orthorhombic MgMn2Hg2Te5 in Imm2 by PBEsol+DMFT (remark: not the ground state) → largest long-lived d-shell local moment in the paramagnetic state 4.829 Bohr magnetons, max. d-shell μ_inst 4.847 Bohr magnetons